Calculated properties

Within r2SCAN, NaCaTa2O4F (P-6c2) is found to have a theoretical density of 7.63 g/cm^3, a decomposition energy (negative if stable) of 100 meV atom⁻¹ and an atomization energy per atom of 6.33 eV per atom. LuTe3 (Cmcm) was studied in r2SCAN+rVV10, where its theoretical density equals 7.96 g/cm^3, its atomization energy per atom equals 3.96 eV per atom and its D(E_F) equals 0.20 per eV per atom. Within r2SCAN, FeNi2Zn (P4/mmm) is found to have a theoretical density of 8.68 g/cm^3, a decomposition energy (negative if stable) of 27 meV atom⁻¹, an atomization energy per atom of 4.00 eV per atom and a D(E_F) of 0.50 per eV per atom. Within r2SCAN, B6C (R-3m) is found to have a theoretical density of 2.36 g/cm^3, a decomposition energy (negative if stable) of 54 meV atom⁻¹, an atomization energy per atom of 6.44 eV per atom and a D(E_F) of 0.08 per eV per atom. Within r2SCAN+rVV10, CdGeTe2 (Pnma) is found to have a theoretical density of 5.60 g/cm^3, a decomposition energy (negative if stable) of 91 meV atom⁻¹ and an atomization energy per atom of 2.79 eV per atom. KAgIn2Se4 (R-3m) was studied in r2SCAN+rVV10, where its theoretical density equals 5.89 g/cm^3 and its atomization energy per atom equals 3.29 eV per atom. Within r2SCAN, BaPbFeNbO6 (Pmn2_1) is found to have a theoretical density of 7.38 g/cm^3, a decomposition energy (negative if stable) of 28 meV atom⁻¹ and an atomization energy per atom of 5.70 eV per atom. Ba6Bi7O21 (R-3) was studied in r2SCAN, where its theoretical density equals 7.73 g/cm^3, its decomposition energy (negative if stable) equals 8 meV atom⁻¹, its atomization energy per atom equals 4.44 eV per atom and its D(E_F) equals 0.11 per eV per atom. Within r2SCAN+rVV10, Ir3Ga2S2 (R-3m) is found to have a theoretical density of 11.61 g/cm^3, a decomposition energy (negative if stable) of 159 meV atom⁻¹, an atomization energy per atom of 5.34 eV per atom and a D(E_F) of 0.50 per eV per atom. chalcopyrite ZnSiN2 was studied in r2SCAN, where its theoretical density equals 4.93 g/cm^3, its decomposition energy (negative if stable) equals 7 meV atom⁻¹ and its atomization energy per atom equals 4.89 eV per atom. Within r2SCAN, ZnIn4P4Te (R3m) is found to have a theoretical density of 4.85 g/cm^3, a decomposition energy (negative if stable) of 76 meV atom⁻¹ and an atomization energy per atom of 3.03 eV per atom. Within r2SCAN, FeAu7 (Fm-3m) is found to have a theoretical density of 17.36 g/cm^3, a decomposition energy (negative if stable) of 76 meV atom⁻¹, an atomization energy per atom of 3.50 eV per atom and a D(E_F) of 0.38 per eV per atom. ScAlO3 (R3m) was studied in r2SCAN, where its theoretical density equals 3.84 g/cm^3, its decomposition energy (negative if stable) equals 49 meV atom⁻¹ and its atomization energy per atom equals 6.76 eV per atom. In experiments on ScAlO3 (perovskite, Pnma), the density is 4.28 g/cm³. Within r2SCAN+U, FePt3O6 (Cmmm) is found to have a theoretical density of 10.85 g/cm^3 and a decomposition energy (negative if stable) of 11 meV atom⁻¹. Within r2SCAN, Sc3Zr2N5 (I4/mmm) is found to have a theoretical density of 5.53 g/cm^3, a decomposition energy (negative if stable) of 1 meV atom⁻¹, an atomization energy per atom of 6.86 eV per atom and a D(E_F) of 0.19 per eV per atom. FeAlF5 (Cmcm) was studied in r2SCAN+U, where its theoretical density equals 3.60 g/cm^3 and its decomposition energy (negative if stable) equals 15 meV atom⁻¹. Within r2SCAN+rVV10, Mg3ZnO2(NO3)(OH)3 (P21) is found to have a theoretical density of 3.12 g/cm^3, a decomposition energy (negative if stable) of 31 meV atom⁻¹ and an atomization energy per atom of 4.35 eV per atom. Within PBEsol, Ta6Si2O9N2 (P-3m1) is found to have a theoretical density of 10.14 g/cm^3, a decomposition energy (negative if stable) of 125 meV atom⁻¹ and a D(E_F) of 0.12 per eV per atom. Within r2SCAN, Rb3Au2Br (I4/mmm) is found to have a theoretical density of 4.78 g/cm^3 and a decomposition energy (negative if stable) of 53 meV atom⁻¹. Within r2SCAN, PbO (Ibam) is found to have a theoretical density of 8.95 g/cm^3, a decomposition energy (negative if stable) of 14 meV atom⁻¹ and an atomization energy per atom of 4.06 eV per atom. When PbO (phase not stated) is measured, the density is 9.53 g/cm³ (specific gravity; yellow lead oxide, sold as litharge) and the cohesive energy is 662 kJ/mol (heats of formation). InAl2Sb3 (Imm2) was studied in r2SCAN+rVV10, where its theoretical density equals 4.79 g/cm^3, its decomposition energy (negative if stable) equals 2 meV atom⁻¹ and its atomization energy per atom equals 3.31 eV per atom. NbO2 (I4_1/amd) was studied in r2SCAN, where its theoretical density equals 5.85 g/cm^3, its decomposition energy (negative if stable) equals 72 meV atom⁻¹, its atomization energy per atom equals 6.76 eV per atom and its D(E_F) equals 0.24 per eV per atom. As measured, NbO2 (I41/a) has a density of 5.9 g/cm³ (X-ray). As measured, NbO2 (tetragonal, I41/a) has a cohesive energy of 6.9272 eV per atom (0 K). Within r2SCAN+rVV10, NaSnBr3 (R3c) is found to have a theoretical density of 3.90 g/cm^3, a decomposition energy (negative if stable) of 32 meV atom⁻¹ and an atomization energy per atom of 3.00 eV per atom. CsSbTeSe3 (P-1) was studied in r2SCAN+rVV10, where its theoretical density equals 4.89 g/cm^3, its decomposition energy (negative if stable) equals 49 meV atom⁻¹ and its atomization energy per atom equals 2.89 eV per atom. RbInP (C2/m) was studied in r2SCAN+rVV10, where its theoretical density equals 4.19 g/cm^3, its decomposition energy (negative if stable) equals 23 meV atom⁻¹ and its atomization energy per atom equals 2.85 eV per atom. Within r2SCAN, TlCuCdSiS4 (P31) is found to have a theoretical density of 5.00 g/cm^3, a decomposition energy (negative if stable) of 34 meV atom⁻¹ and an atomization energy per atom of 3.59 eV per atom. Co2Pt3O8 (P4_332) was studied in r2SCAN, where its theoretical density equals 9.10 g/cm^3, its decomposition energy (negative if stable) equals 155 meV atom⁻¹ and its atomization energy per atom equals 4.53 eV per atom. Within r2SCAN, Ti4TaN5 (P6_3/mmc) is found to have a theoretical density of 7.57 g/cm^3, a decomposition energy (negative if stable) of 11 meV atom⁻¹, an atomization energy per atom of 6.88 eV per atom and a D(E_F) of 0.36 per eV per atom. Within r2SCAN, BeS2 (Pa-3) is found to have a theoretical density of 2.85 g/cm^3, a decomposition energy (negative if stable) of 307 meV atom⁻¹ and an atomization energy per atom of 3.74 eV per atom. Within r2SCAN, KCoAs (P4/nmm) is found to have a theoretical density of 3.55 g/cm^3, an atomization energy per atom of 3.14 eV per atom and a D(E_F) of 0.578 per eV per atom. wurtzite LiF was studied in r2SCAN, where its theoretical density equals 2.19 g/cm^3, its decomposition energy (negative if stable) equals 32 meV atom⁻¹ and its atomization energy per atom equals 4.37 eV per atom. Experiment gives LiF (Fm-3m) a cohesive energy of 854.33 kJ/mol (298.15 K, atomisation enthalpy at 298 K). Experiment gives LiF (NaCl structure, Fm-3m) a density of 2.638 g/cm³. Within PBEsol, SrPt2Al (R-3m) is found to have a theoretical density of 9.76 g/cm^3, a decomposition energy (negative if stable) of 109 meV atom⁻¹ and a D(E_F) of 0.38 per eV per atom.